DFT results

| crystal | symmetry | functional | mean distance from the Li site to its 4 nearest neighbours [Å] |
|---|---|---|---|
| Sr₂Li₂TiSe₅ | C2/m | r²SCAN | 2.526 |